Simulation summary

At the r2SCAN with semicore states level, an O atom (bonded to 4 In at 2.14 to 2.22 Å) in amorphous multicomponent oxide with In, Ga and Zn cations in a mole ratio of 10:1:1 (defect-free quenched configuration #3) (remark: such values missed their lab check; a learned potential made the glass; the sign means little, as η is near 1) shows a ¹⁷O C_Q of -1.60 MHz.

According to LDA, a coherent, periodic (001) multilayer of perovskite-phase SrTiO3 and BaZrO3 (3 and 1 cation planes in turn, stress-free, space group Pc, pseudocubic axes a ≤ b) (remark: not checked against measurements; the cell is polar, so this may be a frozen ferroelectric's response; omits the quantum motion that keeps real SrTiO3 non-polar) has an ionic contribution to the polarization based on formal charges of 16.6 μC/cm².

At the RPBE on r2SCAN geometries level, an interstitial Ru atom (Ru_i) in titanium disilicide (TiSi2) (No. 70) (remark: not checked against measurements) shows a heat of solution of Ru from bulk ruthenium of 2.24 eV.

According to r2SCAN+rVV10, HBr on rutile TiO2(110) with a chlorinated surface of 2.6 terminal and 2.6 bridging Cl per nm² (non-dissociative adsorption, θ = 0.87 nm⁻²) (remark: at best metastable, as a reacted form is lower in r2SCAN+rVV10) has an adsorption-induced deformation energy of the surface of 0.12 eV, an adsorbate strain energy (distortion/interaction analysis) of 0.01 eV, an interaction energy of the deformed adsorbate and surface of -0.70 eV, a nonlocal dispersion contribution to the adsorption energy of -0.23 eV, a zero-point energy change upon adsorption (ΔZPE) of 0.04 eV and a highest harmonic wavenumber of the adsorbate of 2331 cm^-1.